Computed values

crystal	system	method	mean Bader charge on the bonded F neighbors before the kick [e]	mean Bader charge on the bonded O neighbors before the kick [e]	mean Bader charge on the bonded Zr neighbors before the kick [e]
originally bare monoclinic ZrO<sub>2</sub>(-111) on which O has been replaced by 2 F at 0.8 per nm²	recoil ejection of ZrF from the surface, outward normal kick, whole ZrF moiety with shared ligands, anchored by 5 Zr-O, 1 Zr-F and 1 F-Zr bonds, Zr 1.15 Å below the highest atom, 1.33 nm² cell, 0 K	r²SCAN	-0.78	-1.31	2.67